Simulation summary

At the PBEsol level, a (100) film of BaAu2InSn (about 9 Å thick, with Pt for the outermost Au) shows a mean nearest-neighbour distance of 2.809 Å, a distance between the outermost atomic planes of 7.260 Å and a separation between a replacement atom and the closest atom in the rest of the thin film of 2.596 Å.